Simulation summary

Sr$_3$GeBr$_2$ (C2/m, monoclinic) | r2SCAN | shear modulus μ: 15 GPa | E-modulus: 36 GPa
GdAsO$_3$ (P2$_1$/c, monoclinic) | r2SCAN | shear modulus μ: 42 GPa | E-modulus: 109 GPa
Al$_8$Cr$_4$La (I4/mmm, tetragonal) | r2SCAN | shear modulus μ: 82 GPa | E-modulus: 190 GPa
N$_2$H$_{11}$SO$_8$P (P2$_1$, monoclinic) | r2SCAN+rVV10 | shear modulus μ: 11 GPa | E-modulus: 29 GPa
Sn$_3$AgTe$_4$ (P2/c, monoclinic) | r2SCAN+rVV10 | shear modulus μ: 20.8 GPa | E-modulus: 55 GPa
GaSiO$_3$ (P$\bar{3}$1m, trigonal) | r2SCAN+rVV10 | shear modulus μ: 79 GPa | E-modulus: 203 GPa
SnCa$_2$Ge$_2$ (P4/mbm, tetragonal) | r2SCAN+rVV10 | shear modulus μ: 30.7 GPa | E-modulus: 77 GPa
Ta$_3$Bi$_7$O$_{18}$ (P1, triclinic) | r2SCAN | shear modulus μ: 49 GPa | E-modulus: 122 GPa
AlCa$_3$Na$_3$As$_4$ (P6$_3$mc, hexagonal) | r2SCAN | shear modulus μ: 23 GPa | E-modulus: 59 GPa
Ga$_6$Cr$_2$Hf$_3$ (Pmmn, orthorhombic) | r2SCAN | shear modulus μ: 73 GPa | E-modulus: 180 GPa
FeB-type HfSi (Pnma) | r2SCAN | shear modulus μ: 103 GPa | E-modulus: 255 GPa
Mo$_2$MgO$_4$ (I$\bar{4}$m2, tetragonal) | r2SCAN | shear modulus μ: 67 GPa | E-modulus: 177 GPa
GaCrF6 (R-3) | r2SCAN+U | shear modulus μ: 48 GPa | E-modulus: 105 GPa
SbSiTe3 (R-3, no. 148) | r2SCAN | shear modulus μ: 10 GPa | E-modulus: 25 GPa
barytocalcite barium calcium carbonate | r2SCAN | shear modulus μ: 30 GPa | E-modulus: 77 GPa
CuTaF6 (P42/mcm) | r2SCAN+rVV10 | shear modulus μ: 13 GPa | E-modulus: 36 GPa